Formula  Space group  Theory  Remark  Enthalpy of mixing ΔH_mix from the Fmmm end members Ba3Sc2S6 and Sr3Sc2S6 [meV per atom]
Sc2Sr2BaS6  I4mm, tetragonal  PET-MAD-S 1.6 (machine-learned potential)  doubtful: the cell and its end members may not have kept one structure  -5.114